Simulation summary

Q: What does transition-state theory on rev-vdW-DF2//r²SCAN+rVV10 give for the reaction N-H* + MoO2Cl2 → N-MoO2Cl* + HCl at a full inhibitor layer of acetylacetone (enol) (bound by Hacac + NH2* → C5H7O2* + NH3; 3.4 per nm²), less one molecule per cell, on amorphous Si3N4 surface with 4.3 NH2 nm⁻² and 4.3 NH nm⁻² (cell footprint 1.16 nm², gas pressure set to 10 Pa) (remark: not checked against measurements; its edge-sharing tetrahedra may be unusually reactive; one patch of a glass that a learned potential made; the slab has a lower form; with estimated vibrations)?
A: The log10(net TOF / s⁻¹) at 250 °C, without competing reactions is -4.6, the log10(net TOF / s⁻¹) at 400 °C, without competing reactions is -3.9 and the log10(net TOF / s⁻¹) at 550 °C, without competing reactions is -3.4.

Q: What does DFT (r2SCAN) give for a freestanding [111]-oriented nanowire, 1.49 nm in diameter, of nickel monoaluminide (NiAl) (#221) (74 atoms/cell, cell formula Al37Ni37)?
A: The proportion of bulk bonds up to 2.97 Å long missing from the unrelaxed as-cut structure is 16 % and the undercoordinated atom fraction (as cut, before relaxation) is 49 %.